Computed values

formula  symmetry  method  result
Zn(N3)2  P21/c  r2SCAN+rVV10  electron density-of-states effective mass 8.4 mₑ; effective density of states for electrons at T = 300 K 6.1e+20 per cm³; splitting between the lowest and second-lowest conduction bands 0.00 eV; hole effective mass 4.1 mₑ; m<sub>h</sub>* (DOS) 6.5 mₑ; effective DOS N<sub>v</sub> (T = 300 K) 4.1e+20 per cm³
CsRbCdH4  Cmcm  r²SCAN  electron density-of-states effective mass 0.58 mₑ; effective density of states for electrons at T = 300 K 1.1e+19 per cm³; splitting between the lowest and second-lowest conduction bands 0.43 eV; hole effective mass 1.5 mₑ; m<sub>h</sub>* (DOS) 1.4 mₑ; effective DOS N<sub>v</sub> (T = 300 K) 4.3e+19 per cm³
K<sub>4</sub>AgCu<sub>3</sub>F<sub>12</sub>  Im-3m, No. 229  r²SCAN  electron density-of-states effective mass 2.1 mₑ; effective density of states for electrons at T = 300 K 7.5e+19 per cm³; spacing of the two lowest conduction bands in the spin channel of the CBM 0.16 eV; hole effective mass 0.65 mₑ; m<sub>h</sub>* (DOS) 2.4 mₑ; effective DOS N<sub>v</sub> (T = 300 K) 9.3e+19 per cm³
Ba<sub>2</sub>V<sub>2</sub>OSe<sub>2</sub>F<sub>2</sub>  I4/mmm, No. 139  r²SCAN  electron density-of-states effective mass 0.56 mₑ; effective density of states for electrons at T = 300 K 1e+19 per cm³; spacing of the two lowest conduction bands in the spin channel of the CBM 0.82 eV; hole effective mass 2.4 mₑ; m<sub>h</sub>* (DOS) 6.9 mₑ; effective DOS N<sub>v</sub> (T = 300 K) 4.6e+20 per cm³
CdPtF<sub>6</sub>  R-3, No. 148  r²SCAN  electron density-of-states effective mass 6.0 mₑ; effective density of states for electrons at T = 300 K 3.6e+20 per cm³; splitting between the lowest and second-lowest conduction bands 0.42 eV; hole effective mass 5.0 mₑ; m<sub>h</sub>* (DOS) 10 mₑ; effective DOS N<sub>v</sub> (T = 300 K) 8.5e+20 per cm³
SrAl4Se7  Pmn21  r2SCAN+rVV10  electron density-of-states effective mass 0.68 mₑ; effective density of states for electrons at T = 300 K 1.4e+19 per cm³; splitting between the lowest and second-lowest conduction bands 0.12 eV; hole effective mass 2.8 mₑ; m<sub>h</sub>* (DOS) 6.1 mₑ; effective DOS N<sub>v</sub> (T = 300 K) 3.7e+20 per cm³
RbNaTiBr<sub>6</sub>  P312, No. 149  r2SCAN+rVV10  electron density-of-states effective mass 9.3 mₑ; effective density of states for electrons at T = 300 K 7.1e+20 per cm³; splitting between the lowest and second-lowest conduction bands 0.00 eV; hole effective mass 19 mₑ; m<sub>h</sub>* (DOS) 21 mₑ; effective DOS N<sub>v</sub> (T = 300 K) 2.3e+21 per cm³
MgGaAlO<sub>4</sub>  Imma, No. 74  r²SCAN  electron density-of-states effective mass 0.35 mₑ; effective density of states for electrons at T = 300 K 5.2e+18 per cm³; splitting between the lowest and second-lowest conduction bands 2.14 eV; hole effective mass 1.8 mₑ; m<sub>h</sub>* (DOS) 4.4 mₑ; effective DOS N<sub>v</sub> (T = 300 K) 2.3e+20 per cm³
BeFeGe<sub>2</sub>O<sub>6</sub>  C2/c, No. 15  r2SCAN+U  electron density-of-states effective mass 0.41 mₑ; effective density of states for electrons at T = 300 K 6.5e+18 per cm³; spacing of the two lowest conduction bands in the spin channel of the CBM 1.12 eV; m<sub>h</sub>* (DOS) 18 mₑ; effective DOS N<sub>v</sub> (T = 300 K) 1.9e+21 per cm³; splitting between the top valence band and the next same-spin band 1.16 eV
C<sub>16</sub>H<sub>12</sub>CoO<sub>6</sub>  P2<sub>1</sub>/c, No. 14  r2SCAN+rVV10  electron density-of-states effective mass 5.4 mₑ; effective density of states for electrons at T = 300 K 3.2e+20 per cm³; spacing of the two lowest conduction bands in the spin channel of the CBM 0.10 eV; m<sub>h</sub>* (DOS) 16 mₑ; effective DOS N<sub>v</sub> (T = 300 K) 1.7e+21 per cm³; splitting between the top valence band and the next same-spin band 0.18 eV
CoMn<sub>2</sub>O<sub>4</sub>  P1, No. 1  r2SCAN+U  electron density-of-states effective mass 11 mₑ; effective density of states for electrons at T = 300 K 8.9e+20 per cm³; spacing of the two lowest conduction bands in the spin channel of the CBM 0.79 eV; hole effective mass 9.1 mₑ; m<sub>h</sub>* (DOS) 6.5 mₑ; effective DOS N<sub>v</sub> (T = 300 K) 4.1e+20 per cm³
ZrO<sub>2</sub>  Pnma, No. 62  r²SCAN  electron density-of-states effective mass 4.3 mₑ; effective density of states for electrons at T = 300 K 2.2e+20 per cm³; splitting between the lowest and second-lowest conduction bands 0.00 eV; hole effective mass 2.6 mₑ; m<sub>h</sub>* (DOS) 2.3 mₑ; effective DOS N<sub>v</sub> (T = 300 K) 8.9e+19 per cm³